ZnAuMn₂ [P4/mmm], uniaxial strain ε = +1% along [110] | PBEsol | cell parameter a 3.192 Å | c-axis lattice parameter 5.637 Å | ρ 10.76 g cm⁻³ | average nearest-neighbor distance 2.634 Å | minimum distance from Mn to its nearest neighbors 2.612 Å | distance from Mn to its farthest first-shell neighbor 3.192 Å